Simulation summary

optPBE-vdW run on Mo4Cu3Ni3 (P3m1), on the lattice of Mo4Ru3Ni3 finished: density of states within about 0.2 eV of the Fermi energy = 0.880 states/eV per atom, maximum atom-resolved spin moment = 0.001 μ_B
r2SCAN run on NbPt intermetallic (P2/m, No. 10) finished: density of states within about 0.2 eV of the Fermi energy = 0.531 states/eV per atom
TPSS run on Sc3TaCo4 intermetallic (P4/mmm, No. 123), -2% biaxial strain in the (001) plane finished: density of states within about 0.2 eV of the Fermi energy = 0.753 states/eV per atom
MS0 run on BeSn2ZnTe4 (C2/m), -1% biaxial strain in the (001) plane finished: density of states within about 0.2 eV of the Fermi energy = 0.285 states/eV per atom
rev-vdW-DF2 run on Sn2VSe4Te2 (P3m1, No. 156) finished: density of states within about 0.2 eV of the Fermi energy = 0.480 states/eV per atom
rVV10 run on MoMnOsZn (F-43m) finished: density of states within about 0.2 eV of the Fermi energy = 0.738 states/eV per atom, Fermi-surface average of vF = 2.635 10⁵ m/s, spin polarization around the Fermi energy = -69.15 %, maximum atom-resolved spin moment = 0.945 μ_B
PBEsol run on Fe5Co2Ni (R3m), +3.6% biaxial strain in the (0001) plane, other dimensions held finished: density of states within about 0.2 eV of the Fermi energy = 1.066 states/eV per atom, spin polarization around the Fermi energy = -67.95 %, maximum atom-resolved spin moment = 2.721 μ_B, total energy per atom referenced to zero strain = 42.01 meV per atom, average in-plane stress (σxx + σyy)/2 (tensile > 0) = 15.42 GPa
WC run on Pt2Cu3Al5 intermetallic (P4/mmm, No. 123) finished: density of states within about 0.2 eV of the Fermi energy = 0.273 states/eV per atom
LDA run on gold lithium antimonide Au2LiSb (P4/mmm, No. 123) finished: density of states within about 0.2 eV of the Fermi energy = 0.380 states/eV per atom, Fermi-surface average of vF = 7.081 10⁵ m/s
HSE12 run on Rh5Al3 intermetallic (Cmmm, No. 65), +2% biaxial strain in the (010) plane finished: density of states within about 0.2 eV of the Fermi energy = 0.297 states/eV per atom, total energy per atom referenced to zero strain = 12.75 meV per atom, average in-plane stress (σxx + σyy)/2 (tensile > 0) = 7.261 GPa
HSE06 run on In2B2NAs3 (Amm2), at 3 GPa (remark: doubtful) finished: density of states within about 0.2 eV of the Fermi energy = 0.274 states/eV per atom
PBEsol run on Fe2Co2Al intermetallic (R-3m, No. 166) finished: density of states within about 0.2 eV of the Fermi energy = 0.569 states/eV per atom, spin polarization around the Fermi energy = -23.47 %, maximum atom-resolved spin moment = 2.396 μ_B, MCA energy (positive for easy-axis anisotropy) = 0.088 meV per atom, uniaxial magnetocrystalline anisotropy constant Ku (positive for easy axis) = 1.267 MJ/m³, orbital moment of the most magnetic element = 0.051 μ_B